Computed values

Calculations on the (001) surface of CsNiCuAs₂ (cesium nickel copper arsenide) (#129) (slab: large) with DFT (r2SCAN) yield a r²SCAN adsorption energy of H of 0.38 eV, a CO adsorption energy (r2SCAN) of -0.44 eV and an E_ads(H) − E_ads(CO) (r²SCAN) of 0.83 eV. With DFT (r2SCAN), we obtain for the Ti-Co compound Ti₃Co₂ (#123) a density ρ of 6.17 g/cm^3, a formation energy ΔE_cp relative to the most competing phases of 16 meV per atom, an energy of cohesion of 5.01 eV atom⁻¹ and a DOS at the Fermi level of 0.71 per eV per atom. With DFT (r2SCAN), we obtain for Nd3InSe6 (P21212) a density ρ of 6.43 g/cm^3 and a formation energy ΔE_cp relative to the most competing phases of -8 meV per atom. With r2SCAN+rVV10, we obtain for interstitial Cu in Cd14SnSe16 (Cm) (remark: may include the filling of a band) an interstitial copper binding energy of 0.04 eV. Calculations on LiSr₃AlAs₂Se₂ (#10) with an optimally tuned hybrid (PBE-based, with a spin-orbit correction) yield a theoretical E_g,dir − E_g,fund (OT hybrid functional) of 0.00 eV. With DFT (r2SCAN), we obtain for Zn₈Sc₃Ti₁₀Ta₃O₄₀ (#6) a mean atomic volume of 11.9 Å³ per atom. With RPBE against the same mixture relaxed again, we obtain for KNaCaLu₄O₈ (#11) (compare: mixture) a ΔE_RPBE vs. competing-phase mixture of 19 meV per atom. Calculations on Mg6Ti9N16 (R-3m) with DFT (r2SCAN) yield a bulk modulus B of 210 GPa. With DFT (r2SCAN), we obtain for LiCaY₃GeS₄ (010) (#8) an E_vac − E_VBM of 3.92 eV. Calculations on skutterudite Sn₃Ir₂S₃ with hybrid DFT (HSE06) yield a theoretical E_g of 1.31 eV. With DFT (r2SCAN), we obtain for YFe11Si (Pmma) a ΔE_f of -0.12 eV atom⁻¹. With DFT (r2SCAN), we obtain for the Pt-Cu compound PtCu₆ (#166) a r²SCAN adsorption energy of F of -0.50 eV. Calculations on 2H-vanadium(IV) sulfide (#194) with hybrid DFT (HSE06) yield a theoretical E_g of 0.64 eV. With hybrid DFT (HSE06), we obtain for Li₃CuS₂ (lithium copper sulfide) (#122) a magnetic moment of 0.00 Bohr magnetons per atom. With HSE06 with spin-orbit coupling, we obtain for NaIn₅Se₄S₄ (#216) a HSE06 direct–fundamental gap difference including SOC of 0.01 eV and a SOC-induced band gap narrowing (HSE06) of 0.07 eV. With DFT (r2SCAN), we obtain for WMoSeS₃ (#62) a density ρ of 6.36 g/cm^3, a formation energy ΔE_cp relative to the most competing phases of 8 meV per atom and an energy of cohesion of 5.04 eV atom⁻¹.